We ran DFT (r2SCAN) on orthorhombic Mn-Au-Al compound Mn2Au3Al in Cmmm and found that its states at the Fermi level is 0.33 per eV per atom.
When orthorhombic ZrFeAs (zirconium iron arsenide) in Pnma is calculated with DFT (r2SCAN), the states at the Fermi level is 0.34 per eV per atom.